First-principles data

| Formula | Case | Functional | Remark | Result |
|---|---|---|---|---|
| amorphous LaAlO3 | Zr on Al's site, mean over sites | HSE06 | this method failed its lab check; a learned potential made the glass | ε(+1/0) − Ev 4.44 eV; Ec − ε(+1/0) 0.83 eV; ε(0/-1) − Ev 4.98 eV; Ec − ε(0/-1) 0.29 eV |
| amorphous HfSiO4 | H on O's site, mean over sites | r2SCAN | the same calculation in HSE06 failed its lab check; a learned potential made the glass | ε(+1/0) − Ev 3.81 eV; ε(0/-1) − Ev 3.65 eV; ε(+1/-1) − Ev 3.73 eV |